uncovered β-Ga2O3 (010) surface, ordered monolayer of the phosphonic acid C12H27O3P (R-PO(OH)2 → RPO3H* + H*, R = dodecyl, H* on a surface anion), coverage 2.91 molecules nm⁻², 2 per surface cell | optB88-vdW on rev-vdW-DF2 geometries (remark: this kind of calculation missed its lab check; such changes were mostly too negative; protons moved, so the layer isn't quite the equation's product; includes a rearrangement of the surface) | work function shift ΔΦ on coating (vacuum-level step, excluding band bending): -0.89 eV
clean (100) facet of ZrN, ordered monolayer of the thiol C6H6S (R-SH → RS* + ½ H2, R = phenyl), coverage 4.77 molecules nm⁻², 2 per surface cell | BEEF-vdW on rev-vdW-DF2 geometries (remark: this kind of calculation missed its lab check; such changes were mostly too negative) | work function shift ΔΦ on coating: 1.00 eV
clean (-111) surface of monoclinic HfO2, ordered monolayer of the carboxylic acid C7H5F9O2 (R-COOH → RCOO* + H*, R = 1H,1H,2H,2H-perfluorohexyl, H* on a surface anion), coverage 3.44 molecules nm⁻², 3 per surface cell | optB88-vdW on rev-vdW-DF2 geometries (remark: this kind of calculation missed its lab check; such changes were mostly too negative) | work function shift ΔΦ on coating (vacuum-level step, excluding band bending): -0.75 eV
clean (110) facet of NiAl, ordered monolayer of the carboxylic acid C12H25NO2 (R-COOH → RCOO* + ½ H2, R = 11-aminoundecyl), coverage 3.46 molecules nm⁻², 2 per surface cell | r2SCAN+rVV10 on rev-vdW-DF2 geometries (remark: this kind of calculation missed its lab check; such changes were mostly too negative) | work function shift ΔΦ on coating: -2.44 eV
uncoated rutile-phase TiO2(110), ordered monolayer of the thiol C12H10S (R-SH → RS* + H*, R = biphenyl-4-yl, H* on a surface anion), coverage 5.23 molecules nm⁻², 2 per surface cell | BEEF-vdW on rev-vdW-DF2 geometries (remark: this kind of calculation missed its lab check; sensitive to the slab's thickness; such changes were mostly too negative; not every molecule is bonded to the surface; protons moved, so the layer isn't quite the equation's product; may be far off, as the layer closes the slab's gap) | work function shift ΔΦ on coating (vacuum-level step, excluding band bending): -0.79 eV
bare monoclinic ZrO2(-111), ordered monolayer of the sulfonic acid C6H6O3S (R-SO3H → RSO3* + H*, R = phenyl, H* on a surface anion), 4.51 molecules per nm², 2 per cell | r2SCAN+rVV10 on rev-vdW-DF2 geometries (remark: this kind of calculation missed its lab check; such changes were mostly too negative) | work function shift ΔΦ on coating (vacuum-level step, excluding band bending): -1.32 eV
clean (100) facet of TiN, ordered monolayer of the thiol C11H22S (R-SH → RS* + ½ H2, R = undec-10-enyl), coverage 3.2 molecules nm⁻², 2 per surface cell | BEEF-vdW on rev-vdW-DF2 geometries (remark: this kind of calculation missed its lab check; such changes were mostly too negative) | work function shift ΔΦ on coating: 1.16 eV
clean Pt(111), ordered monolayer of the alkyne C12H5F17 (R-C≡CH → RCC* + ½ H2, R = 1H,1H,2H,2H-perfluorodecyl), coverage 3.75 molecules nm⁻², 1 per surface cell | optB88-vdW on rev-vdW-DF2 geometries (remark: this kind of calculation missed its lab check; such changes were mostly too negative; noisy by about 0.05 eV) | work function shift ΔΦ on coating: -0.45 eV
clean Ag(111), ordered monolayer of the phosphonic acid C11H25O4P (R-PO(OH)2 → RPO3H* + ½ H2, R = 11-hydroxyundecyl), coverage 4.63 molecules nm⁻², 1 per surface cell | rev-vdW-DF2 (remark: this kind of calculation missed its lab check; such changes were mostly too negative) | work function shift ΔΦ on coating: -0.30 eV
bare Ni(111), ordered monolayer of the carboxylic acid C3H6O2 (R-COOH → RCOO* + ½ H2, R = ethyl), 3.85 molecules per nm², 1 per cell | BEEF-vdW on rev-vdW-DF2 geometries (remark: this kind of calculation missed its lab check; such changes were mostly too negative) | work function shift ΔΦ on coating: -1.22 eV
clean (110) facet of RuO2, ordered monolayer of the phosphonic acid C18H39O3P (R-PO(OH)2 → RPO3H* + H*, R = octadecyl, H* on a surface anion), coverage 3.4 molecules nm⁻², 2 per surface cell | rev-vdW-DF2 (remark: this kind of calculation missed its lab check; r2SCAN+rVV10's magnetism here may be an artefact; such changes were mostly too negative; a proton has passed between the heads, so the equation gives their average form; without spin, though the layer may be magnetic) | work function shift ΔΦ on coating: -0.55 eV
clean Rh(111), ordered monolayer of the alcohol C8H18O (R-OH → RO* + ½ H2, R = octyl), coverage 4.02 molecules nm⁻², 1 per surface cell | r2SCAN+rVV10 on rev-vdW-DF2 geometries (remark: this kind of calculation missed its lab check; such changes were mostly too negative) | work function shift ΔΦ on coating: -1.95 eV